Simulation summary

We ran rev-vdW-DF2 on 3-atom Mg cluster on H-covered Si(100)-(2×1), each dimer atom bearing one H (non-reacted adsorption configuration) (remark: the same calculation in r2SCAN+rVV10 missed its lab check) and found that its energy change on going from the flat-lying to the heaped or upright form is -0.05 eV.
We ran r2SCAN+rVV10 on aluminum cluster (n = 3) on a bare TaC(100) substrate (non-reacted adsorption configuration) (remark: this method missed its lab check) and found that its energy change on going from the flat-lying to the heaped or upright form is 1.19 eV.